DFT results

Q: What does DFT-HSE06 give for the point defect Pd_Cu^{0} (site 3 of 4) in trigonal PdAu2Cu4Sn5 in P3m1, No. 156 (36-atom cell, μi = μi(pure element)) (remark: doubtful: it includes the strain energy of another functional's geometry)?
A: The defect formation energy is -0.54 eV.

Q: What does PET-OMat-S (machine-learned potential) give for tetragonal CoAg2Al2 in I4mm, No. 107?
A: The bulk modulus is 107 GPa.

Task: estimate the DFT-r2SCAN result for the point defect Va_Hf^{0} in cubic Hf3VC4 in Pm-3m, No. 221 (32-atom host supercell).
Answer: density of states within about 0.4 eV of the Fermi level 0.203 states/eV per atom

Q: What does optB88-vdW give for a (101)-oriented tetragonal Ca5PdAg4 surface in P4/mmm, No. 123 (3.5 Å thick film)?
A: The density of states within about 0.2 eV of the Fermi level is 0.790 states/eV per atom.

Q: What does MS0 give for orthorhombic RuSn4 in Ccce, No. 68?
A: The calculated band gap is 0.00 eV.

Q: What does DFT-HSE06 give for a (100)-oriented orthorhombic Y3Co surface in Pnma, No. 62 (10.3 Å thick film)?
A: The work function is 2.72 eV.

Q: What does rVV10 give for monoclinic TaSe2 in C2/m, No. 12?
A: The density of states within about 0.4 eV of the Fermi level is 0.517 states/eV per atom.

Task: estimate the HSEsol result for the (11-20) surface of Zr4C2TeSe in P-6m2 (3.5 Å film).
Answer: work function 4.05 eV

Task: estimate the AM05 result for a (100)-oriented tetragonal MnAg3Se4 surface in I-42m, No. 121 (11.7 Å thick film) (remark: doubtful: it includes the strain energy of another functional's geometry).
Answer: surface energy 0.09 J/m2

Task: estimate the DFT-r2SCAN result for the point defect As_Bi (site 3 of 3) in monoclinic Y4SbBi3 in P2/c, No. 13 (site fraction 1/12) (remark: doubtful).
Answer: density of states within about 0.4 eV of the Fermi level 0.113 states/eV per atom

Q: What does DFT-r2SCAN give for a (101)-oriented D8m V5Si3 surface (10.4 Å thick film)?
A: The surface energy is 2.46 J/m2.

Task: estimate the r2SCAN+D3(BJ)-ATM result for CuSn2GaO4 in C2/m.
Answer: volume 13.8 Å³/atom

Q: What does DFT-r2SCAN give for a (110)-oriented tetragonal LaZnSi surface in I4_1md, No. 109 (4.5 Å thick film)?
A: The work function is 3.10 eV.

Q: What does HISS give for the (001) surface of PtBiSe in P213 (12.9 Å film) (remark: doubtful: it includes the strain energy of another functional's geometry)?
A: The surface energy is 0.38 J/m2.

Task: estimate the DFT-r2SCAN result for a (10-10)-oriented hexagonal Fe3In surface in P6_3/mmc, No. 194 (9.3 Å thick film).
Answer: net moment 1.99 μB/atom

Q: What does DFT-HSE06 give for BaPb4Se5 in Immm?
A: The calculated band gap is 1.51 eV.

Task: estimate the r2SCAN+rVV10 result for the (100) surface of MnFe3Co2 in Cmmm (7.9 Å film).
Answer: work function 4.70 eV

Task: estimate the DFT-PBEsol result for MgZr3 in R-3m.
Answer: energy of formation 0.05 eV/atom

Q: What does PBEsol+DMFT give for Co3Cu5 in Fmmm?
A: The largest lasting moment of a d shell in the paramagnet is 1.281 μB, the largest instantaneous moment of a d shell is 1.719 μB and the mass enhancement of the quasiparticles is 3.931.

Q: What does DFT-PBEsol give for the point defect H_i^{0} in cubic GdAgCu4 in F-43m, No. 216 (24-atom host supercell)?
A: The largest shift of a host atom is 0.173 Å.

Q: What does DFT-PBEsol give for a (10-10)-oriented hexagonal HfN surface in P6_3/mmc, No. 194 (10.8 Å thick film)?
A: The density of states within about 0.2 eV of the Fermi level is 0.376 states/eV per atom.

Q: What does DFT-PBEsol give for monoclinic KGeF2I in P2_1/m, No. 11 (remark: doubtful)?
A: The hole mass (harmonic mean over directions) is 0.455 m_e, the Poisson's ratio (Hill average) is 0.299, the transverse speed of sound in a polycrystal is 1.241 km/s and the elastic Debye temperature is 136.9 K.

Q: What does DFT-HSE06 give for the point defect Ge_Si^{0} (site 5 of 5) in monoclinic SnSi5CGe5 in Cm, No. 8 (36-atom host supercell)?
A: The density of states within about 0.4 eV of the Fermi level is 0.060 states/eV per atom.

Q: What does DFT-PBEsol give for a (010)-oriented orthorhombic BaSi surface in Pnma, No. 62 (10.2 Å thick film)?
A: The surface energy is 0.65 J/m2.